Computed values

When WTi3O8 (space group Immm) (+2.4% biaxial strain in the (001) plane) is calculated with GGA-PBEsol, the computed band gap is 0.00 eV.
When Na$_{3}$BiAs$_{6}$Se$_{12}$ (space group P$\bar{3}$) is calculated with HSE, the computed band gap is 1.93 eV.
We ran evGW0@PBEsol on TlCu$_{2}$InCl$_{6}$ (space group R$\bar{3}$) (uniaxial strain ∥ [11$\bar{2}$0]: -0.75%) and found that its computed band gap is 3.29 eV.
When Zr6CuAuAl4 (space group I4/mmm) is calculated with TASK, the computed band gap is 0.00 eV.